Calculated properties

Ag2PbSiS4 (space group I222); r2SCAN with spin–orbit coupling; valence spin splitting: 0.00 meV; valence spin splitting coefficient α: 0.08 eV Å; conduction spin splitting: 440 meV
PuAc3Cs3O8 (space group R-3m, rhombohedral); r2SCAN+U; electrons per atom (filled shells, Pu 6d): 1.4; band centre from the valence band top (filled shells, Pu 6d): -2.77 eV; electrons per atom (filled shells, Pu 5f): 4.8; band centre from the valence band top (filled shells, Pu 5f): -1.28 eV; electrons per atom (filled shells, O 2p): 4.8; band centre from the valence band top (filled shells, O 2p): -2.08 eV
Ti2Sc2SbAs (space group I4mm, tetragonal); DFT (r2SCAN); bulk modulus: 101 GPa
niobium triselenide (NbSe3) (space group P2_1/m, monoclinic); r2SCAN+rVV10; colour CIELAB (L*): 69; colour CIELAB (a*): 0.00; colour CIELAB (b*): -4; colour CIELAB (C*): 4
Pd8Au2Al (space group C2/m); DFT (r2SCAN); permittivity at 633 nm (ε1): -11; permittivity at 633 nm (ε2): 19
Li7N2Cl (space group R-3m, rhombohedral); DFT (r2SCAN); electron density of states mass: 1.0 m_e; effective density of conduction states at 300 K: 2.5e+19 per cm³; distance to the next conduction band: 1.63 eV; hole mass: 1.6 m_e; hole density of states mass: 3.8 m_e; effective density of valence states at 300 K: 1.9e+20 per cm³
Zr6RuIr5 (space group P2/m), 99Ru Mössbauer spectrum; DFT (r2SCAN); isomer shift against Ru metal (Ru): -0.12 mm/s; quadrupole coupling (Ru): 0.36 mm/s; field gradient Vzz (Ru): 4.67 ×10²¹ V/m²; field gradient's asymmetry (Ru): 0.67
Sc12C5S (space group C2/m, monoclinic); DFT (r2SCAN); states at the Fermi level per eV per atom of its element (Sc 3d): 0.54; states at the Fermi level per eV per atom of its element (C 2p): 0.045; states at the Fermi level per eV per atom of its element (S 3p): 0.016